- B2PSb (R3m), +4.5% biaxial strain in the (11-20) plane: PET-OMat-S (machine-learned potential) energy relative to the unstrained cell 51.76 meV/atom, mean in-plane stress, positive in tension 11.36 GPa